DFT results

Within GGA-PBEsol, a sheet of GdSI is found to have an electron affinity of 4.87 eV. Within DFT-LDA, a (010)-oriented Al2Ga2NP3 surface [Cm, no. 8] (5.5 Å film) is found to have an electron affinity of 4.91 eV.